Q: What does r²SCAN+rVV10 give for the W/o-Hf0.5Zr0.5O2/W stack in short circuit ((001)-oriented Pca2_1 film, (110)-oriented metal) (bcc tungsten constrained to the film's in-plane cell, ordered alloy 8 cationic layers thick held at +1% biaxial strain, one domain, sharp interfaces, polarization defined against the cubic fluorite parent) (remark: this method missed its lab check; includes any change in the interface's bonding)?
A: The n-type Schottky barrier for P away from the electrode relative to P toward it is -0.31 eV, the electron barrier change ΔΦn upon switching, scaled to the thick-film limit (polarization away from the electrode minus toward it) is -0.27 eV and the effective screening length λ is -0.024 angstrom.